Computed values

When a film, in (100) orientation, of CaMgPd (≈14 Å thick, Mg → Sn substitution at the outermost Mg sites) is calculated with DFT (PBEsol), the theoretical band gap is 0.0 eV. We ran DFT (PBEsol) on a (11-20) film of Ti6GaN (about 12 Å thick (on the ordered crystal's own axes)) and found that its work function is 3.7 eV. We ran HSEsol on Y2Fe2In (P2/m) and found that its volume is 20 Å³ per atom. When the (110) surface of wolframite-type FeMoO4 (P2/c) (3.6 Å film) is calculated with DFT (PBEsol), the surface energy is 0.8 J/m². We ran DFT (PBEsol) on Ti5MoRu4 (P4/mmm) and found that its volume is 14 Å³ per atom. We ran SCAN+rVV10 on an Ir dopant on a Pt site in PtNiCu2Al6 (Cm) (site fraction 1/4) (remark: doubtful: it includes the strain energy of another functional's geometry) and found that its substitution energy is 0.3 eV. When a neutral Sr vacancy defect (12-fold site) in Sr6ZnIn (C2/m) (32-atom supercell) is calculated with BEEF-vdW (remark: doubtful: the average over energy may be far from the value at the Fermi level itself, and can even change the other way), the density of states within about 0.4 eV of the Fermi level is 0.991 states/eV per atom. We ran HISS on Mn2Al3Ga3 (C222) and found that its theoretical band gap is 0.0 eV. When a neutral C interstitial in Pt6ZnSb (P4/mmm) (32-atom cell, from the pure elements) is calculated with HSE06 hybrid DFT (remark: doubtful: it includes the strain energy of another functional's geometry), the formation energy is 2.2 eV. When a Ti2FePt(110) slab (P4/mmm) (10.1 Å thick film) is calculated with r2SCAN meta-GGA, the theoretical band gap is 0.0 eV. We ran TM on an InAlSe2(010) slab (P-1) (15.1 Å thick film) and found that its ionization potential is 5.0 eV. We ran HSE06 hybrid DFT on a film, in (001) orientation, of HfTaSi (about 7 Å thick, orientation given in the ordered crystal's axes, with titanium in place of the outermost hafnium) and found that its theoretical band gap is 0.0 eV. We ran r2SCAN meta-GGA on Cl substituting for Ag in AgBC4N4 (P-43m) (1 in 4) and found that its theoretical widest gap near the Fermi level is 3.265 eV and its theoretical gap between filled and empty levels is 3.265 eV. We ran DFT (PBEsol) on Mn substituting for Pt (site 1 of 2) in Pt2Al (Pnma) (1 in 16) and found that its substitution energy is 0.6 eV. We ran DFT (PBEsol) on a Ga dopant on an In site in Ag5In (P-62m) (site fraction 1/6) and found that its substitution energy is 0.1 eV. We ran DFT (PBEsol) on an YAuSi(11-20) slab (P6_3mc) (8.5 Å thick film) and found that its work function is 3.9 eV. When a neutral Al vacancy (5-fold site) in SrMgAgAl2 (Imm2) (25-atom cell, from the pure elements) is calculated with r²SCAN+D3(BJ), the formation energy is 1.2 eV. We ran r2SCAN meta-GGA on an Ag8In3(110) slab (C2/m) (7.4 Å thick film) and found that its work function is 4.3 eV. When FeCo3Ni2 (P-1) is calculated with DFT (PBEsol), the net magnetic moment is 1.4 μB per atom. We ran HSE06 hybrid DFT on the (101) surface of tetragonal scheelite BiVO4 (I41/a) (4.7 Å film) and found that its electron affinity is 3.0 eV. We ran MACE-MPA-0 (machine-learned potential) on Ti2CoIr3 (R-3m) and found that its elastic Debye temperature is 333.2 K. When a ScAuCuGa(110) slab (F-43m) (11.2 Å thick film) is calculated with HSE06 hybrid DFT, the work function is 4.1 eV. We ran HSE06 hybrid DFT on a neutral I vacancy defect in KHgC2N2I (Cmcm) (28-atom supercell) and found that its theoretical widest gap near the Fermi level is 3.265 eV and its theoretical gap between filled and empty levels is 0.000 eV. When a Ga dopant on a Sn site (next to 3 In, 4 Ni and 2 Rh) in RhNi5In3Sn3 (Pmm2) (site fraction 1/6) is calculated with HSE06 hybrid DFT, the density of states within about 0.4 eV of the Fermi level is 0.343 states/eV per atom.